According to r2SCAN+SOC, AgTiVO₅ (space group #15) (remark: The undoped crystal's own electrons and holes change the coefficient by 10 μV/K or more up to 10¹⁸ per cm³ at 900 K, and the second set's often at heavier doping and lower temperature too. Those values hang on the gap, and on giving electrons and holes the same relaxation time. r2SCAN usually makes a gap too narrow. HSE06 gives these bands a gap of 2.74 eV; The holes are so heavy that they may hop rather than move in bands, which the calculation assumes) has a undoped Seebeck coefficient (best conducting, 900 K) of -799 μV/K, a undoped Seebeck coefficient (second, 900 K) of -557 μV/K and a undoped Seebeck coefficient (third, 900 K) of -724 μV/K.
At the r2SCAN+SOC level, SrCu₄Sn₂ (space group #140) (remark: The undoped crystal's own electrons and holes change the coefficient by 10 μV/K or more up to 10²¹ per cm³ at 300 K, up to 10²¹ at 600 K and up to 10²¹ at 900 K, and the second set's often at heavier doping and lower temperature too. Those values, of which some even have their sign reversed, hang on the overlap, and on giving electrons and holes the same relaxation time. r2SCAN can close a real gap) shows a undoped Seebeck coefficient (a, 300 K) of -2 μV/K, a undoped Seebeck coefficient (a, 600 K) of -4 μV/K, a undoped Seebeck coefficient (a, 900 K) of -8 μV/K, a undoped Seebeck coefficient (c, 300 K) of -1 μV/K, a undoped Seebeck coefficient (c, 600 K) of 1 μV/K and a undoped Seebeck coefficient (c, 900 K) of 3 μV/K.